compound & symmetry & theory & result \\
\hline
Th₂Tl₃NaTe₆ & No. 12 & HSE06 & calculated E_gap 1.57 eV \\
(1 0 0)-oriented VCdO₃Cl surface & No. 62 & r2SCAN & surface energy 0.27 J/m² \\